Crystal & Symmetry & Case & Functional & Remark & Result \\
\hline
Ta$_2$O$_5$ & Pbam & - & r²SCAN & - & unit-cell edge length a 5.639 angstrom; length of lattice vector b 12.03 angstrom; cell parameter along the c axis 3.569 angstrom \\
(110)-oriented In$_2$PBi surface & I$\bar{4}$2d & 6.7 Å film & HSE06 & - & theoretical electronic band gap 0.68 eV \\
VHf2Se4S2 & C2/m & - & LDA & doubtful: it includes the strain energy of another functional's geometry & ΔE$_f$ -1.25 eV/atom \\
(11$\bar{2}$0)-oriented CdHg$_3$S$_2$Te$_2$ surface & R3m & 6.6 Å film & HSE06 & - & EA 4.13 eV \\
Sc2ZrO & Cmmm & (100) surface, 9.5 Å film & r2SCAN+D3(BJ)-ATM & - & vacuum work function 3.54 eV \\
Co$_7$Cu$_3$ & P3m1 & Ni on the Co site (site 7 of 7), 3.57% Ni & PBEsol & - & N(E) within ~0.4 eV of E$_F$ 0.824 states/eV per atom; spin polarization P close to the Fermi level -49.32 %; total spin moment per cell 43.15 μB; maximum site-projected spin moment 1.661 μB \\
tetragonal BeAg2GeSe4 & I-4, no. 82 & point defect S_Se, 1 in 16 & PBEsol & - & substitution energy E$_{sub}$ -0.26 eV \\
Na$_2$InRhO$_4$ & P2/m & Ca on the Na site (site 1 of 2), 1 in 8 & HSE06 & doubtful: it includes the strain energy of another functional's geometry & substitution energy E$_{sub}$ -1.29 eV \\
MgHf$_2$C & R$\bar{3}$m & - & PBEsol & - & ΔE$_f$ -0.53 eV/atom \\
CaMgSi2P4 & I-4 & (100) surface, 12.6 Å film & PBEsol & - & EA 4.38 eV \\
RhGeTe & Pbca & (100) surface, 9.5 Å film & N12 & doubtful: it includes the strain energy of another functional's geometry & surface energy 1.01 J/m2 \\
Bi3AsSe3 & P21/m & - & LDA & - & theoretical electronic band gap 0.54 eV \\